Simulation summary

| formula | symmetry | case | theory | remark | result |
|---|---|---|---|---|---|
| TiSSe | I212121 | +2% uniaxial strain along [010] | GGA-PBEsol | - | lowest optical phonon at the zone centre (negative if imaginary) 51.63 cm⁻¹; mean electronic relative permittivity 8.568; long-wavelength refractive index (mean over directions) 2.927 |
| ScGe₃O₆H₃ | R3m, No. 160 | - | r²SCAN | - | lattice constant a 11.32 Å; lattice constant c 4.952 Å; density 3.280 g/cm³; mean distance to the nearest neighbour 1.405 Å |
| TlAgMnSnBr₆ | R3, No. 146 | - | optPBE-vdW | - | largest spin moment on one atom 4.375 μB; median energy of the optical transitions 5.008 eV |
| CsLi₂Cl₃ | P4̄m2, No. 115 | in the CsLi₂Br₃ lattice | r²SCAN+SOC | doubtful | hole mass (harmonic mean over directions) 2.928 m_e |
| Sc2HfZr3Zn6 | I4mm | +2% biaxial strain in the (001) plane | r²SCAN | - | density of states within about 0.4 eV of the Fermi level 0.655 states/eV per atom; energy relative to the unstrained cell 3.774 meV/atom; mean in-plane stress, positive in tension 1.897 GPa |
| CaZnOS | P6₃mc, No. 186 | - | LDA | doubtful: it includes the strain energy of another functional's geometry | energy of formation -2.1 eV/atom |
| Na5AuCl4 | C2/m | - | r²SCAN | doubtful | hole mass (harmonic mean over directions) 0.985 m_e |
| LuSe₅ | Cmcm, No. 63 | - | rev-vdW-DF2 | - | volume 27 Å³/atom |
| WOS | P4/nmm, No. 129 | - | GGA-PBEsol | - | volume 14 Å³/atom |
| Pb₂SnMg₂Se₅ | I4mm, No. 107 | - | r²SCAN | - | volume 26 Å³/atom |
| C₂Cl₄N₃P | Cmcm, No. 63 | biaxial ε∥ = -1.5%, (010) plane | PET-OMat-S+D3(BJ) (machine-learned potential) | - | energy relative to the unstrained cell 0.556 meV/atom; mean in-plane stress, positive in tension -0.322 GPa |
| HfZrB2 | P4/mmm | on the lattice of HfZrC2 | r²SCAN | - | theoretical band gap 0.0 eV |